We ran LDA on r²SCAN+rVV10 geometries on an unsupported 6-cation-layer slab model of the (11-20) surface of α-Ga2O3 (corundum, R-3c) (indexed on a 5.0 × 5.0 × 13.4 Å cell, with 2 H2O taken up on each face per 39 Å² cell) (remark: not checked against measurements) and found that its energy relative to the bulk β (C2/m) phase and free H2O at 0 K is 13.3 meV per cation and its energy of the crystal that it was cut from relative to the bulk β (C2/m) phase is -6.1 meV per cation.